Ba<sub>3</sub>Ag<sub>5</sub>, (110)-cut slab, about 9 Å thick, with La for the outermost Ba
functional: HSE06
calculated bandgap energy: 0.00 eV

Nb<sub>3</sub>WC<sub>4</sub> [R-3m, no. 166], Ta incorporated on the W sublattice, 1 in 4
functional: r2SCAN+SOC
substitutional energy: -1.94 eV

Cr<sub>2</sub>GaC [R3m, no. 160]
functional: OFR2
DOS within ~0.2 eV of E<sub>F</sub>: 0.679 states/eV per atom
average Fermi velocity: 2.902 10⁵ m/s

RbAuTe [P63/mmc]
functional: HSE06
calculated energy gap between occupied and unoccupied states: 0.046 eV

BaTa<sub>5</sub>O<sub>8</sub> [P4/m, no. 83], neutral O-site vacancy (site 2 of 2), 28-atom cell, from the pure elements
functional: PBEsol
E<sub>form</sub>: 5.85 eV

Cs<sub>2</sub>ZrBr<sub>5</sub>I [I4mm, no. 107], Ba incorporated on the Cs sublattice, 1 in 8
functional: SCAN+rVV10
net magnetic moment of the simulation cell (spin only): 1 Bohr magnetons
maximum local spin moment: 0.311 Bohr magnetons

CsMnInCl<sub>6</sub>(11-20) surface [P312, no. 149], 6.5 Å film
functional: r2SCAN
electron affinity χ: 3.84 eV

YRhInGa<sub>4</sub> [P4/mmm, no. 123], neutral In-on-Rh antisite, 28-atom cell, from the pure elements
functional: r2SCAN
E<sub>form</sub>: 3.57 eV

chalcopyrite ZnSiAs<sub>2</sub>, Ge incorporated on the Si sublattice, 1 in 8
functional: HSE06
calculated largest energy gap near the Fermi level: 1.723 eV
calculated energy gap between occupied and unoccupied states: 1.723 eV
experimental value: undoped ZnSiAs2 (chalcopyrite, I-42d): band gap 1.7 eV (300 K, direct)

TaWMo2C4 [P3m1], (11-20) surface, 7.3 Å film
functional: vdW-DF3-opt2
remark: doubtful: it includes the strain energy of another functional's geometry
specific surface energy: 3.67 J m-2

UNi4Al [F-43m], In substituting for Al, 1 in 4
functional: r2SCAN
cell length a: 6.852 Å
doped-site bond distance d<sub>avg</sub>, averaged over the 16 nearest neighbours: 2.906 Å
change in average atomic volume: 1.577 %

TiHf<sub>2</sub>NbC<sub>4</sub> [R3m, no. 160], neutral Hf-on-Nb antisite, 32-atom cell
functional: r2SCAN
average outward displacement of the defect's nearest neighbors: 0.026 Å
maximum displacement of a host atom from its unrelaxed position: 0.028 Å

Ba<sub>2</sub>RhPdGa [P4/nmm, no. 129]
functional: r2SCAN+SOC
remark: doubtful: it includes the strain energy of another functional's geometry
enthalpy of formation: -0.59 eV per atom

Zr<sub>2</sub>WVC<sub>4</sub>(11-20) surface [R3m, no. 160], 6.3 Å film
functional: PBEsol
work function Φ: 3.72 eV

AuAsTe [Pnma, no. 62], neutral As self-interstitial, 24-atom cell, from the pure elements
functional: PBEsol
E<sub>form</sub>: 0.87 eV

SrS<sub>3</sub>, (100)-cut slab, about 13 Å thick, with O for the outermost S
functional: PBEsol
remark: doubtful: the cells may differ in a second way, such as a distortion that only some of them made, so their differences needn't come from the stated change
electron affinity χ: 2.97 eV